First-principles data

DD-PBE0 on HSE06 geometries gives chlorine incorporated on the oxygen sublattice paired with niobium incorporated on the zirconium sublattice (Cl_{O}–Nb_{Zr}) in monoclinic ZrO2 (charge 0, spin 1, on the O site with 3 Zr at a mean 2.09 Å, about C1 symmetry, nucleus: Cl with 1 Nb at 2.36 Å, 2 Zr at 2.44 to 2.62 Å and 3 O at 2.65 to 2.71 Å, part of the defect, 2.36 Å from the atom with the most spin) (remark: the isotropic part lacks core polarization) an isotropic ³⁵Cl hyperfine coupling a of -2.46 MHz and an axial ³⁵Cl hyperfine coupling b (A∥ = a + 2b) of -1.05 MHz.